First-principles data

| compound | case | functional | Hirshfeld charge on the Y atom [e] | Hirshfeld charge on each Cl atom [e] | Hirshfeld charge on the trimethylsiloxo ligand [e] | Hirshfeld spin population on the Y atom | Hirshfeld spin population on each Cl atom | Hirshfeld spin population on the trimethylsiloxo ligand |
|---|---|---|---|---|---|---|---|---|
| gaseous YCl2(OSiMe3)⁻ | doublet, anion of: dichloro(trimethylsiloxo)yttrium | ωB97X-D3(BJ) | 0.23 | -0.39 | -0.44 | 0.93 | 0.02 | 0.03 |